Calculated properties

We ran HSE06 on the V_In–V_O center in indium gallium zinc oxide (P2/m) (cation-ordered, In site with 6 O neighbours (mean 2.19 Å) and O site with 3 In + 1 Zn neighbours (mean 2.12 Å), moment 2 μB in charge state +1 and 1 μB in charge state 0) (remark: one charge is never the lowest (negative U); the carrier changes its orbital on the way; from an extrapolated curve; such barriers missed their lab check, and real ones can be far lower) and found that its Marcus electron-capture barrier, q = +1 is 0.46 eV and its Marcus-theory energy barrier to hole capture, initial charge 0 is 0.11 eV.